| compound | space group | method | reflectance at a wavelength of 450 nm [%] | reflectance at a wavelength of 550 nm [%] | reflectance at a wavelength of 633 nm [%] | reflectance at a wavelength of 650 nm [%] |
|---|---|---|---|---|---|---|
| KZrS2 | R-3m | r2SCAN | 25 | 13 | 9 | 8 |
| rhombohedral Co₃Ti₂Si₂ | R3m | r2SCAN | 54 | 51 | 49 | 50 |
| rhombohedral Ir₂RhSc₄ | R-3m | r2SCAN | 39 | 52 | 59 | 59 |
| hexagonal Mo₃Sr₂As₃ | P-6m2 | r2SCAN | 44 | 44 | 44 | 45 |